First-principles data

## the gas-phase dissociative electron attachment e⁻ + SiOBr2 → SiBr2 + O⁻
ωB97M-V//ωB97X-D3(BJ) results
remark: not checked against measurements
thermodynamic threshold (T = 0 K): 3.88 eV

## the gas-phase dissociative ionization e⁻ + Co(SiH3)(CO)3 → Co(SiH3)(CO)2 + CO⁺ + 2 e⁻
r2SCAN-D4//ωB97X-D3(BJ) results
remark: not checked against measurements; the double hybrid and the other functionals disagree; a ground state's spin is unsure
thermodynamic threshold (T = 0 K): 16.09 eV

## reaction Ru(C2H5)Cp(CO)2(g) + 5/2 N2H4(g) → Ru(s) + C2H4(g) + 5 HCN(g) + 2 CO(g) + 11/2 H2(g)
RPBE//rev-vdW-DF2 results
remark: this method missed its lab check, putting depositions too far uphill
ΔE$_{el}$ for the reaction: 6.73 eV
ΔG$_{rxn}$ (200 °C, each gas at 1 bar): -1.77 eV
ΔG$_{rxn}$ (300 °C, each gas at 1 bar): -3.19 eV
ΔG$_{rxn}$ (400 °C, each gas at 1 bar): -4.61 eV

## gas-phase ion-pair formation e⁻ + AlCl(OEt) → Al(OEt)⁺ + Cl⁻ + e⁻
B2GP-PLYP-D3(BJ)//ωB97X-D3(BJ) results
remark: not checked against measurements
thermodynamic threshold (T = 0 K): 8.00 eV